DFT results

We ran DSH on CdZn3Se2Te2 (space group R3m) (+1.5% strain applied along the [11-20] axis) and found that its calculated bandgap energy is 1.2 eV.